RhGaSe3, Sn at the Ga position in a sheet, on 1 of 4 sublattice sites by HSE => calculated gap between filled and empty levels 0.000 eV
AgCrTe2 (R-3m, rhombohedral) by r2SCAN+rVV10 => density of states within about 0.2 eV of the Fermi level 0.091 states/eV per atom, spin polarisation near the Fermi level 85.74 %, largest spin moment on one atom 3.225 μB
yttrium fluoroselenide (YSeF) (P6_3/mmc, hexagonal), P at the Se position, on 1 of 8 sublattice sites by r²SCAN => lattice constant a 3.959 Å, lattice constant c 8.075 Å, mean distance from the doped site to its 12 nearest neighbours 3.050 Å, change in volume per atom -0.136 %
TiIr2Cu (P4/mmm, tetragonal) by LDA => density of states within about 0.4 eV of the Fermi level 0.738 states/eV per atom
TaFeB (P-62m), (10-10) surface, 10.2 Å film by PBEsol+DMFT => largest lasting moment of a d shell in the paramagnet 0.499 μB, largest instantaneous moment of a d shell 1.879 μB, mass enhancement of the quasiparticles 1.467
Rb3FeO3 (C2/m, monoclinic), In at the Fe position, on 1 of 4 sublattice sites by r2SCAN+rVV10 => net spin moment of the cell 5 μB, largest spin moment on one atom 3.724 μB
BaCu2P2 (I4/mmm), (100) surface, 7.9 Å film by HSE => calculated band gap 0.00 eV
ZnSnPSb (I2_12_12_1, orthorhombic) by PBEsol+D3 => calculated gap between filled and empty levels 0.063 eV
strontium hydride iodide (SrHI) (P4/nmm, tetragonal), nanosheet, 2-layer by HISS => calculated smallest direct gap 5.190 eV
NiTi (Pnma), (010) surface, 6.1 Å film by HSE => calculated band gap 0.00 eV; vs measured: bulk NiTi (austenite, Pm-3m): band gap 0 eV (metallic, no gap)
Sr2CaPt6PdB2 (C2/m), Cu substituting for Pt, 1 in 18 by GGA-PBEsol => substitution energy 1.14 eV
Ta2CN (P-3m1, trigonal), F at the N position, on 1 of 8 sublattice sites by r²SCAN => lattice constant a 3.021 Å, lattice constant c 11.58 Å, mean distance from the doped site to its 6 nearest neighbours 2.437 Å, change in volume per atom 1.520 %
Sc2HfRu3 (P4/mmm, tetragonal), neutral antisite Sc on the Hf sublattice, 24-atom supercell by r2SCAN+SOC => density of states within about 0.4 eV of the Fermi level 0.727 states/eV per atom
Ta2AuAl (P4/mmm), (110) surface, 4.0 Å film by r²SCAN => calculated band gap 0.00 eV
SnAsTe3, P at the As position in a sheet, on 1 of 7 sublattice sites by r2SCAN+SOC (remark: doubtful: it includes the strain energy of another functional's geometry) => substitution energy 0.34 eV
SrAu2Ga (P63/mmc), Ag substituting for Au, 1 in 16 by r²SCAN => substitution energy 0.61 eV
Heusler ScPd2In (Fm-3m), (110) surface, 6.9 Å film by HSE => density of states within about 0.2 eV of the Fermi level 0.465 states/eV per atom
CrB-type nickel monoboride, O at the B position, on 1 of 12 sublattice sites by r2SCAN+rVV10 => density of states within about 0.4 eV of the Fermi level 0.355 states/eV per atom
RuRhCoAl3 (P3m1, trigonal), (11-20) surface plane, thickness t = 8.3 Å by r²SCAN => work function 4.78 eV
MnIrCoAl (F-43m) by r²SCAN => elastic constant C12 157.1 GPa, elastic constant C44 150.6 GPa, largest spin moment on one atom 3.215 μB, Poisson's ratio (Hill average) 0.270, longitudinal speed of sound in a polycrystal 5.681 km/s, transverse speed of sound in a polycrystal 3.189 km/s
Pt3PdSe8, neutral Pd vacancy in a sheet, 48-atom supercell by GGA-PBEsol => calculated widest gap near the Fermi level 0.214 eV, calculated gap between filled and empty levels 0.214 eV
Y4N2S2Se (C2/m, monoclinic), (010) surface plane, thickness t = 3.8 Å by HSE => electron affinity 2.94 eV
Ca3Mg4Y2 (P-3m1, trigonal) by GGA-PBEsol => density of states within about 0.2 eV of the Fermi level 1.019 states/eV per atom, shear modulus (Hill average) 16.49 GPa, Young's modulus (Hill average) 42.17 GPa, elastic constant C11 62.66 GPa, elastic constant C12 18.30 GPa, elastic constant C13 14.67 GPa
LaRh3Ga2 (P6/mmm, hexagonal) by GGA-PBEsol => density of states within about 0.4 eV of the Fermi level 0.508 states/eV per atom